{"compound": "reaction of the F⁻ anion with Si(OH)3–OSi(OH)2F (model compound for SiO2) that cleaves the Si–O linkage in water", "system": "microsolvated by 3 extra waters, 1 mol/L etchant, associative route", "method": "LC-ωPBE-D3(BJ)/SMD//B3LYP-D4", "remark": "this method missed its lab check; the change with temperature is unreliable", "log10 of the Eyring rate per bond in s⁻¹ (80 °C, 1 mol/L of etchant)": 3.1}
{"compound": "breaking of the silicon–germanium bond of SiH3-GeH3, a cluster mimicking SiGe, by the F⁻ anion with the NH4⁺ cation in water", "system": "extra explicit H2O: 3, etchant: 1 mol/L, preassociated, mechanism: associative", "method": "DLPNO-CCSD(T)/CBS//B3LYP-D4 plus ωB97M-V/SMD solvation", "remark": "this method missed its lab check; the change with temperature is unreliable; ωB97M-V's barriers for Ge and SiGe are far above those from measured etch rates", "log10 of the Eyring rate per bond in s⁻¹ (80 °C, 1 mol/L of preassociated etchant)": -0.9}
{"compound": "reaction of the F⁻ anion with GeH2(OH)–SnH3 (model compound for GeSn) that cleaves the Ge–Sn linkage in water", "system": "microsolvated by 3 additional H2O, c(etchant) = 1 mol/L, direct path without an adduct", "method": "r2SCAN-D4/SMD//B3LYP-D4", "remark": "this method missed its lab check", "log10 of the Eyring rate per bond in s⁻¹ (25 °C, 1 mol/L of etchant)": -5.5}
{"compound": "aqueous Si–O scission in a Si(OSiH3)3-OH cluster used to model SiO2 (H2O as the attacking species, F⁻ as the assisting anion)", "system": "microsolvated by 3 extra waters, 1 mol/L etchant, associative route", "method": "r2SCAN-D4/SMD//B3LYP-D4", "remark": "this method missed its lab check; the change with temperature is unreliable", "log10 of the Eyring rate per bond in s⁻¹ (80 °C, 1 mol/L of etchant)": 2.3}
{"compound": "reaction of the F⁻ anion with SiH2(OH)–SnH3 (model compound for SiGeSn) that cleaves the Si–Sn linkage in water", "system": "microsolvated by 3 extra waters, 1 mol/L etchant, associative route", "method": "ωB97M-V/C-PCM//B3LYP-D4", "remark": "this method missed its lab check; the change with temperature is unreliable; rough, as its top isn't a saddle", "log10 of the Eyring rate per bond in s⁻¹ (80 °C, 1 mol/L of etchant)": 7.1}
{"compound": "the aqueous cleavage of the In-N bond of InF2(H2O)-NHIn(OH)2(H2O) (a cluster model of InN) by HF with H3O⁺", "system": "3 further explicit waters, etchant at 1 mol/L, its parts already together, a path on which the metal first binds the new group", "method": "PBE0-D3(BJ)/SMD//B3LYP-D4", "remark": "this method missed its lab check; the change with temperature is unreliable; the metal has fewer neighbors than in many solids, so may react far more easily than its film; the metal may hold too few waters; ωB97M-V's barriers on metals are below measured ones; forms with a further bridge, which can be much lower, were left out", "log10 of the Eyring rate per bond in s⁻¹ (80 °C, 1 mol/L of preassociated etchant)": 1.1}
{"compound": "wet-chemical oxidation by aqueous ClO⁻ of the Ge-H bond in GeH2(GeH3)-H (cluster model for germanium)", "system": "one-step oxidation, [etchant] = 1 M, 3 extra explicit H2O", "method": "LC-ωPBE-D3(BJ)/SMD//B3LYP-D4", "remark": "this method missed its lab check; the change with temperature is unreliable; B3LYP-D4 and ωB97M-V disagree, so the saddle may be misplaced; only the oxidant's O transfer was searched, and its Cl transfer may be much faster; ωB97M-V's barriers for Ge and SiGe are far above those from measured etch rates", "log10 of the Eyring rate per bond in s⁻¹ (80 °C, 1 mol/L of etchant)": -12.1}
{"compound": "aqueous oxidation of the Si-As bond of SiH2(OH)-AsH2 (a cluster model of arsenic-doped silicon) by H2O2 with F⁻", "system": "1 mol dm⁻³ preassociated etchant, 3 further water molecules treated explicitly, oxidation in more than one elementary step", "method": "ωB97M-V/C-PCM//B3LYP-D4", "remark": "this method missed its lab check; the change with temperature is unreliable", "log10 of the Eyring rate per bond in s⁻¹ (80 °C, 1 mol/L of preassociated etchant)": 3.1}
{"compound": "Si-O bond cleavage in Si(OSiH3)3-OH by H2O(aq) aided by AcOH, with Si(OSiH3)3-OH as a model cluster for SiO2", "system": "microsolvated by 3 extra waters, 1 mol/L etchant, associative route", "method": "PBE0-D3(BJ)/SMD//B3LYP-D4", "remark": "this method missed its lab check; the change with temperature is unreliable", "log10 of the Eyring rate per bond in s⁻¹ (80 °C, 1 mol/L of etchant)": 1.4}
{"compound": "the aqueous cleavage of the Si-O bond of SiH(SiH3)2-OH (a cluster model of silicon) by water", "system": "3 further explicit waters, in pure water, associative path", "method": "r2SCAN-D4/SMD//B3LYP-D4", "remark": "this method missed its lab check; the change with temperature is unreliable", "log10 of the Eyring rate per bond in s⁻¹ (80 °C, in pure water)": -0.6, "log10 of the Eyring rate per bond in s⁻¹ (160 °C, in pure water)": 0.2}
{"compound": "Zr–N bond scission by HF(aq) in the ZrF3-NH2 cluster model of an oxidized Zr nitride surface", "system": "with 3 extra explicit water molecules and 1 M etchant, route where the new group first attaches to the metal", "method": "ωB97M-V/C-PCM//B3LYP-D4", "remark": "this method missed its lab check; the change with temperature is unreliable; the metal has fewer neighbors than in many solids, so may react far more easily than its film; the metal may hold too few waters; ωB97M-V's barriers on metals are below measured ones", "log10 of the Eyring rate per bond in s⁻¹ (80 °C, 1 mol/L of etchant)": 5.8}
{"compound": "NH3-promoted aqueous hydrolysis of the Si-Si bond of SiF3-SiH3 (Si cluster model)", "system": "microsolvated by 3 extra waters, 1 mol/L etchant, associative route", "method": "LC-ωPBE-D3(BJ)/SMD//B3LYP-D4", "remark": "this method missed its lab check; the change with temperature is unreliable", "log10 of the Eyring rate per bond in s⁻¹ (80 °C, 1 mol/L of etchant)": -0.5}